{"formula": "Hf2Zr3N5", "sg": "C2/m", "case": "neutral H interstitial, 30-atom cell", "xc": "DFT-r2SCAN", "maximum host-atom displacement [angstrom]": 0.151}
{"formula": "NbWS2Se2", "sg": "P3m1", "xc": "vdW-DF-cx", "density of states within about 0.4 eV of the Fermi energy [states/eV per atom]": 0.390}
{"formula": "ordered Cs2Sn0.5Ge0.5Cl6", "sg": "R-3m", "xc": "DFT-r2SCAN", "remark": "doubtful", "directionally averaged hole effective mass (harmonic mean) [mₑ]": 2.545}
{"formula": "Ca4BiAs", "sg": "I4mm", "case": "P substituting for As, 1 in 5", "xc": "DFT (LDA)", "computed E_gap (HOMO-LUMO) [eV]": 0.000}
{"formula": "Ge5Si", "sg": "P3m1", "case": "P substituting for Si, 1 in 4", "xc": "DFT-PBEsol", "a-axis length [angstrom]": 4.002, "length of lattice vector c [angstrom]": 9.720, "average distance from the impurity site to the 4 nearest atoms [angstrom]": 2.435, "ΔV/V (per-atom volumes) [%]": 0.948}
{"formula": "Y2Sc3N5 (yttrium scandium nitride)", "sg": "Immm", "case": "(010) facet, 4.6 Å film", "xc": "DFT-PBEsol", "E_surf [J/m²]": 1.12}
{"formula": "W2C (tungsten carbide)", "sg": "Pbcn", "case": "(010) facet, 12.1 Å film", "measured": "bulk W2C (orthorhombic, Pbcn): band gap 0 eV (metallic, no gap)", "xc": "DFT-r2SCAN", "computed band gap Eg [eV]": 0.00}
{"formula": "beta-H2NiO2", "case": "substitutional N on the O site, under +0.75% of biaxial strain in the (0001) plane, 5.56% N", "xc": "rev-vdW-DF2", "a-axis length [angstrom]": 3.166, "length of lattice vector c [angstrom]": 4.433, "mean separation between the doped site and its nearest neighbour (NN) [angstrom]": 1.033, "ΔV/V (per-atom volumes) [%]": 0.371}